Calculated properties

[PET-OMat-S (machine-learned potential)] GaAlAsSb in R3m, rhombohedral: atomic volume = 26.7 Å³ per atom
[PBE] chalcopyrite MgSiN2 in I-42d, +0.8% uniaxial strain along [001]: cell parameter a = 4.614 angstrom, unit-cell edge length c = 8.146 angstrom, ρ_calc = 3.079 g/cm^3, nearest-neighbor distance averaged over all atoms = 1.851 angstrom, minimum first-shell coordination distance d_min of N = 1.765 angstrom, maximum first-shell N–neighbour separation r_max = 1.765 angstrom; vs lab value: unstrained MgSiN2 (Pna21): density = 3.12 g/cm³ (X-ray density, X-ray powder diffraction)
[PBE] Fe₅Pt₃Ni₂ in P4/mmm, tetragonal, uniaxial [100] strain of +1.5%: net spin moment = 1.66 μ_B/atom
[HSE06@PBE] Mg₃ZnO₄ in Pm-3m, cubic: calculated energy gap = 3.99 eV
[PBEsol] B1 AlN, uniaxial [111] strain of +2%: cell parameter a = 4.078 angstrom, ρ_calc = 4.014 g/cm^3, nearest-neighbor distance averaged over all atoms = 2.039 angstrom, minimum first-shell coordination distance d_min of N = 2.039 angstrom, maximum first-shell N–neighbour separation r_max = 2.039 angstrom, mean lateral strain ε_lat = -0.136 %; vs lab value: unstrained AlN (phase not stated): density = 3.26 g/cm³ (298 K, hexagonal); unstrained AlN (rock-salt (B1), Fm-3m): a = 4.045 Å (X-ray powder diffraction)
[vdW-DF-cx] Hf₃ZrS₈ in P-4m2, tetragonal (remark: doubtful: it includes the strain energy of another functional's geometry): formation enthalpy = -1.55 eV/atom
[r2SCAN] YScAlInN₄ in Cm, monoclinic, uniaxial [001] strain of +1.2%: hole conductivity effective mass (directional harmonic mean) = 0.712 m_0, energy difference ΔE with respect to the unstrained lattice = 0.667 meV atom⁻¹, uniaxial tensile stress (negative in compression) = 1.605 GPa
[PBE] TaSe₂, two-dimensional structure: lowest optical phonon frequency at Γ (imaginary shown as negative) = 130.5 cm^-1
[PBEsol] Cs4CdPb3Br12 in Im-3m, -1.2% biaxial strain in the (001) plane: energy difference ΔE with respect to the unstrained lattice = 2.237 meV atom⁻¹, avg. in-plane stress (+ = tension) = -0.748 GPa
[HSE06] MgSnS₃ in P1, triclinic: calculated energy gap = 1.78 eV
[PBEsol] Sr2PtSeO6 in C2/m: εs = 10.6
[HSE06@PBE] Mg₃CdO₄ in Pm-3m, cubic, under biaxial strain of -2% in the (001) plane: calculated minimum direct energy gap = 4.920 eV
[MACE-MPA-0 (machine-learned potential)] Pb3Sn2S2Se3 in R3m, -1.5% biaxial strain in the (001) plane: energy difference ΔE with respect to the unstrained lattice = 3.003 meV atom⁻¹, avg. in-plane stress (+ = tension) = -0.859 GPa
[PBE] InGaO₃ in R-3, rhombohedral, uniaxial [1-100] strain of -2.4%: electron effective mass m* = 0.18 m_0
[PBE] TmNi₂Al₃ in P6/mmm, hexagonal: formation enthalpy = -0.66 eV/atom
[PBE] PbMg₃S₄ in R3m, rhombohedral: electron effective mass m* = 0.81 m_0